Calculated properties

When a PKA on the W sublattice of WS2 (tungsten disulfide) (2H, bonded to 6 S, 150-atom periodic cell, 0 K, lattice optimised with r2SCAN+rVV10, four-index PKA direction [-1 0.5 0.5 0.29], 24° from the closest bond, path 1.0 Å from the S atom lying 2.2 Å ahead, ER = 20.6 eV (single run)) is calculated with r2SCAN molecular dynamics, the time of the highest potential energy is 130.9 fs, the distance of the struck atom from its site (at the highest potential energy) is 2.86 Å, the closest S-S approach in the cell is 2.26 Å, the closest S-W approach in the cell is 1.79 Å and the closest W-W approach in the cell is 2.27 Å.

We ran r2SCAN molecular dynamics on a PKA on the Si sublattice of Si2N2O (disilicon dinitride oxide) (sinoite structure with axes ordered c < b < a, struck atom with 3 N and 1 O neighbours, 200-atom supercell at 0 K, kicked along [-1 -0.34 0.94], 36° from pointing at a bonded neighbour, on a path that misses the N atom 3.8 Å ahead by 0.9 Å, one trajectory after a 32.6 eV recoil) and found that its time of the highest potential energy is 75.8 fs, its distance of the struck atom from its site (at the highest potential energy) is 4.40 Å, its closest N-N approach in the cell is 2.48 Å, its closest N-O approach in the cell is 1.98 Å, its closest N-Si approach in the cell is 1.54 Å and its closest O-O approach in the cell is 2.86 Å.

When a recoiling N atom in GaN [P63mc] (wurtzite structure, bonded to 4 Ga, 192-atom cell at 0 K, kicked about 3° off [11-20], 38° from pointing at a bonded neighbour, on a line that passes 0.2 Å from the N atom 3.2 Å ahead, one trajectory after a recoil of 15.7 eV) is calculated with r2SCAN molecular dynamics, the time of the highest potential energy is 78.3 fs, the distance of the struck atom from its site (at the highest potential energy) is 2.37 Å, the closest Ga-Ga approach in the cell is 2.72 Å, the closest Ga-N approach in the cell is 1.45 Å and the closest N-N approach in the cell is 1.28 Å.

When a PKA on the In sublattice of InP (indium phosphide) [F-43m] (PKA coordinated by 4 P, 144-atom supercell, 0 K, recoil direction [-1 -0.72 0.65], 11° from the direction to a bonded neighbor, impact parameter 0.5 Å with the P atom 2.5 Å ahead, single trajectory, PKA energy 17.2 eV) is calculated with r2SCAN molecular dynamics, the time of the highest potential energy is 219.8 fs, the distance of the struck atom from its site (at the highest potential energy) is 3.71 Å, the closest In-In approach in the cell is 2.37 Å, the closest In-P approach in the cell is 1.90 Å and the closest P-P approach in the cell is 1.90 Å.

When a PKA on the N sublattice of BN (boron nitride) (hexagonal BN structure, bonded to 3 B, 192-atom cell at 0 K, at r2SCAN+rVV10's lattice, kicked about 3° off [10-10], 57° from pointing at a bonded neighbour, on a line that passes 0.1 Å from the B atom 2.9 Å ahead, one trajectory after a recoil of 32.6 eV) is calculated with r2SCAN molecular dynamics, the time of the highest potential energy is 28.9 fs, the distance of the struck atom from its site (at the highest potential energy) is 2.41 Å, the closest B-B approach in the cell is 1.78 Å, the closest B-N approach in the cell is 1.18 Å and the closest N-N approach in the cell is 1.35 Å.

We ran r2SCAN molecular dynamics on a PKA on the As sublattice of ordered In0.5Ga0.5As (zinc blende with CuAu ordering, recoil atom bonded to 2 Ga and 2 In, 144-atom cell, T = 0 K, recoil along [-1 0.25 0.08], 41° away from the closest nearest-neighbour bond direction, passing 1.6 Å from the Ga atom 1.9 Å ahead, one MD trajectory, recoil energy 17.2 eV) and found that its time of the highest potential energy is 211.5 fs, its distance of the struck atom from its site (at the highest potential energy) is 4.63 Å, its closest As-As approach in the cell is 2.09 Å, its closest As-Ga approach in the cell is 1.90 Å, its closest As-In approach in the cell is 2.07 Å and its closest Ga-Ga approach in the cell is 2.86 Å.

When a recoiling O atom in HfO2 (monoclinic baddeleyite structure, axes a < b < c, β = 99°, bonded to 4 Hf, 192-atom cell at 0 K, kicked about 3° off [100], 61° from pointing at a bonded neighbour, on a line that passes 1.1 Å from the O atom 2.8 Å ahead, one trajectory after a recoil of 42.8 eV) is calculated with r2SCAN molecular dynamics, the time of the highest potential energy is 82.7 fs, the distance of the struck atom from its site (at the highest potential energy) is 6.41 Å, the closest Hf-Hf approach in the cell is 2.82 Å, the closest Hf-O approach in the cell is 1.42 Å and the closest O-O approach in the cell is 1.22 Å.